Calculated properties

## gas-phase reaction e + RuHCl → RuH + Cl⁺ + 2e
r²SCAN-D4//ωB97X-D3(BJ) results
remark: not checked against measurements; a ground state's spin is unsure
thermochemical threshold at 0 K: 16.66 eV

## gaseous RuHBr2
PBE0-D3(BJ) results
dipole moment μ: 0.44 D
HOMO level: -7.83 eV
calculated E_gap (HOMO-LUMO): 3.84 eV
zero-point vibrational correction: 20.1 kJ mol⁻¹
standard-state entropy at 298 K: 339 J/(mol K)
harmonic frequency of the strongest IR band: 328 1/cm

## monoclinic ordered Sc₀.₁₂₅Al₀.₈₇₅N (Cm), zirconium replacing aluminum, ordered alloy, Wyckoff position 2a, coordinated by 4 N at an average distance of 1.91 Å
HSE06 results
remark: less sure for a partly filled d or f shell; the host's gap may be too narrow; this method missed its lab check
charge-state transition level (1+/0) referenced to the VBM: 4.29 eV
charge-state transition level (1+/0) under the CBM: 1.08 eV
charge-state transition level (0/1−) referenced to the VBM: 4.74 eV
charge-state transition level (0/1−) under the CBM: 0.63 eV

## clean Si(001)-2×1, strained by +3.0% in its plane, reaction Sb (adatom) + Si (top layer) → Sb (top layer) + Si (adatom) (incorporation of an adatom), calculated in a cell of 2.51 square nanometers
RPBE//r²SCAN+rVV10 results
remark: not checked against measurements; a bare dimer is flat rather than buckled in some state; on this stretched face a flat dimer may be lower
incorporation energy (negative if favourable): -0.06 eV

## aqueous cleavage of the Sn-O bond of Sn(OH)3-OIn(OH)2(H2O) (a cluster model of an oxide of In, Ga, Zn or Sn, such as IGZO or ITO) by F⁻, explicit solvation by 3 further H2O, 1 mol dm⁻³ etchant, mechanism in which the metal first coordinates the new ligand
ωB97M-V/C-PCM//B3LYP-D4 results
remark: this method missed its lab check; the change with temperature is unreliable; the metal has fewer neighbors than in many solids, so may react far more easily than its film; the metal may hold too few waters; ωB97M-V's barriers on metals are below measured ones; forms with a further bridge, which can be much lower, were left out
log10 of the reaction rate per bond in 1/s from the Eyring equation at 80 °C with 1 M etchant: 5.9

## cubic ruthenium aluminide (RuAl) (Pm3̄m), under uniaxial strain perpendicular to (110), in-plane lattice parameters fixed
r2SCAN results
remark: run without spin, though a magnetic state lies lower at the highest stress; past the first instability in r2SCAN
true stress at 18% tensile strain: 36.7 GPa
true stress at 21% tensile strain: 38.4 GPa
true stress at 24% tensile strain: 39.2 GPa
true stress at 27% tensile strain: 39.2 GPa
true stress at 30% tensile strain: 38.5 GPa
true stress at 33% tensile strain: 37.3 GPa

## C₂H₃N₃(aq), singlet, protonated at ring N; ligand, in any protonation state: 1,2,4-triazole
ωB97M-V/SMD//B3LYP-D4 with no outer waters results
HOMO energy: -10.079 eV
LUMO energy (may be a diffuse state): 1.347 eV
continuum solvation energy: -46.5 kJ mol⁻¹
total dipole moment: 4.02 D

## amorphous indium gallium zinc oxide with an atomic ratio of In:Ga:Zn = 5:1:3, O atom (bonded to 3 In; 3.28 Å from the defect) at an O vacancy (charge 0; the missing O was bonded to 2 In, 1 Ga and 1 Zn; nearest metals In at 1.6 Å, In at 2.0 Å, Zn at 2.5 Å, Ga at 2.8 Å and Zn at 3.6 Å)
r2SCAN results
remark: not checked against measurements; a learned potential made the glass; with the core hole its sign may differ
initial-state O 1s core-level binding energy shift relative to the O average in the defect-free film: -0.49 eV
initial-state O 1s core-level binding energy shift relative to the same atom in the defect-free structure: -0.07 eV

## reaction TiCpCl3* + SiI3* → TiCpCl2* + SiClI3* on Si-terminated C54-TiSi2(111)
r²SCAN+rVV10//rev-vdW-DF2 results
remark: this method puts whole depositions too far uphill
reaction energy at infinite separation of the adsorbed species: 0.61 eV

## hexagonal pentatitanium trisilicide (Ti₅Si₃) (P6₃/mcm), native silicon interstitial
RPBE + transition-state theory with r²SCAN vibrations results
remark: the same calculation in r2SCAN missed its lab check on diffusion in compounds; uses lower magnetic states in which it wasn't relaxed
log10(D_defect,c / cm² s⁻¹) at 300 °C: -21.0

## cubic gallium phosphide (GaP) (F4̄3m), coherent twin boundary with (111) as the twin plane, rotation twin, 3% tensile strain normal to the plane, including the work done against that constant stress, repeat distance 36 Å
r2SCAN results
remark: not checked against measurements
calculated reference band gap, defect-free bulk: 1.768 eV

## cubic AgCd (Pm3̄m)
RPBE results
remark: not checked against measurements; the lattice has imaginary phonons at 295 K in one or more functionals
combined area of the spin-up and spin-down Fermi surfaces: 32.4 Å⁻²
⟨vF⟩: 15.0 ×10⁵ m/s
density of states at the Fermi level: 0.276 states/(eV atom)

## gaseous AlH3(PH3), name: trihydrido(phosphine)aluminium
binary-encounter-Bethe (BEB) theory on Hartree-Fock orbitals with an ωB97M-V threshold results
remark: not checked against measurements
electron collisional ionisation rate coefficient in a Maxwellian plasma with kT_e = 2 eV: 3.5e-16 m³/s
electron collisional ionisation rate coefficient in a Maxwellian plasma with kT_e = 3 eV: 2.8e-15 m³/s
electron collisional ionisation rate coefficient in a Maxwellian plasma with kT_e = 5 eV: 1.7e-14 m³/s
electron collisional ionisation rate coefficient in a Maxwellian plasma with kT_e = 10 eV: 7.9e-14 m³/s

## tetragonal tungsten disilicide (WSi₂) (I4/mmm), indium diffusion via vacancies, substitutional on the Si site, paired with V_Si
PBEsol on r²SCAN geometries results
remark: the same calculation in r2SCAN missed its lab check; may not be converged with the cell's size
extrinsic diffusion activation energy (fixed vacancy concentration): 0.67 eV

## diamond (carbon), tungsten at an interstitial site, electrically neutral
PBEsol results
remark: from a small supercell, whose images affect the defect strongly
distance between W and its nearest C neighbour: 1.76 Å
spring constant for stretching between tungsten and the closest carbon atom: 47.7 eV/Å²
W–C distance (2nd to 4th nearest C atoms): 1.85 Å
radial force constant kr between W and each of the 2nd to 4th closest neighbouring C atoms: 38.7 eV/Å²
d(W–C) for the 5th nearest C atom: 1.99 Å
spring constant along the line from tungsten to the 5th closest carbon atom: 21.2 eV/Å²

## a-Si₃N₄ surface bearing 4.3 NH₂ groups and 4.3 NH groups per nm², reaction N-H* + LaCp3 → N-La(C5H5)2* + CpH (LaCp3 = tris(cyclopentadienyl)lanthanum), 1.16 nm² supercell, gas pressure 10 Pa
transition-state theory on rev-vdW-DF2//r²SCAN+rVV10 results
remark: not checked against measurements; its edge-sharing tetrahedra may be unusually reactive; one patch of a glass that a learned potential made; the slab has a lower form
Ea for desorption of the gaseous product (Arrhenius, 250 °C): 0.37 eV
250 °C desorption rate constant of the gaseous product, as log10(k/s⁻¹): 12.9

## orthorhombic LaNi₂In (Pmma), r2SCAN-relaxed structure, b < a < c
HSE06 results
ballistic conductance per unit area across the (111) plane: 0.437 ×10¹⁵ S/m²

## Co-substituted Pbca ZrO₂ (antipolar orthorhombic), Co/(all cations) = 6.25%, compensating O vacancy site fraction = 3.12%, fully relaxed, single Zr₃₀Co₂O₆₂ SQS
LDA results
remark: not checked against measurements
energy referenced to the polar Pca21 structure: -9.8 meV per formula unit

## cubic nickel monoaluminide (NiAl) (Pm3̄m), free-standing (111) nanofilm (thickness 0.74 nm), thickness 9 atomic layers, two Al-terminated surfaces, plus an ordered top-side F adlayer, areal density 7.1 at./nm², T = 300 K, I ∥ [101̄]
PBEsol on rescaled r²SCAN geometries results
remark: not checked against measurements
ballistic-limit G/W (chemical potential shift Δμ = -0.2 eV): 7.53 G₀/nm
ballistic-limit G/W (chemical potential shift Δμ = -0.1 eV): 8.21 G₀/nm
ballistic-limit G/W (chemical potential shift Δμ = +0.1 eV): 9.98 G₀/nm
ballistic-limit G/W (chemical potential shift Δμ = +0.2 eV): 10.2 G₀/nm

## In₂O₃ in the amorphous state, In atom (bonded to 5 O; 3.40 Å from the defect) at interstitial H (charge -1; as H on metal; nearest metals In at 1.8 Å, In at 2.0 Å, In at 3.1 Å, In at 3.4 Å and In at 3.4 Å)
r2SCAN results
remark: such values missed their lab check, which had only other elements; a learned potential made the glass; usually not the lowest form at this charge; includes a lasting rearrangement of the glass
¹¹⁵In C_Q: -55 MHz
asymmetry ηQ of the quadrupole coupling tensor: 0.41

## gas-phase dissociative ionization e⁻ + In(EtCp)Me → In(EtCp) + CH3⁺ + 2 e⁻
PBE0-D3(BJ)//ωB97X-D3(BJ) results
remark: not checked against measurements
thermochemical threshold at 0 K: 10.26 eV

## single interstitial Zn atom in a-CaMgSi₂O₆, most stable site in each amorphous cell, cell-averaged
DD-PBE0 on r²SCAN geometries results
remark: not checked against measurements; a learned potential made the glass
charge-state transition level (2+/0) referenced to the VBM: 5.55 eV

## amorphous Ga2O3, O atom (neighbours Ga at 1.87 Å (which has 4 O), Ga at 1.87 Å (4 O), Ga at 1.88 Å (3 O); 2.98 Å from the defect) at an O vacancy (charge +1; the missing O was bonded to 3 Ga; nearest metals Ga at 1.9 Å, Ga at 2.2 Å, Ga at 2.3 Å, Ga at 3.3 Å and Ga at 3.4 Å)
HSE06 on r²SCAN geometries results
remark: not checked against measurements; a learned potential made the glass; this form is never the stable one in HSE06
A_iso(¹⁷O): -77.0 MHz
smallest-magnitude ¹⁷O A-tensor principal component: -65.0 MHz
¹⁷O hyperfine coupling Ayy (intermediate-magnitude principal value): -66.0 MHz
¹⁷O hyperfine principal value (largest in magnitude): -99.0 MHz

## a-SiO₂ in the dried state (surface concentration of free OH: 1.4/nm²) with Si sites that are strained and exposed, reaction Ru(tmm)(CO)3 → Ru(tmm)(CO)2* + CO (Ru(tmm)(CO)3 = tricarbonyl(trimethylenemethane)ruthenium), 1.45 nm² supercell, gas pressure 10 Pa
transition-state theory on r²SCAN+rVV10 results
remark: this method missed its lab check on sticking probabilities; a lower path may exist; one patch of a glass that a learned potential made; the slab has a lower form; with estimated vibrations
log10(A / s⁻¹) for the reaction from the adsorbed state at 250 °C: 12.7
log10(k/s⁻¹) from the adsorbed state at 250 °C: -4.7